Within r²SCAN+rVV10 with HSE06 band edges, a H interstitial defect in RbSb$_{2}$Po$_{4}$ (P$\bar{1}$) (remark: further charges may be stable) is found to have a transition level above valence band (+1/-1) of 0.42 eV and a transition level below conduction band (+1/-1) of 0.08 eV.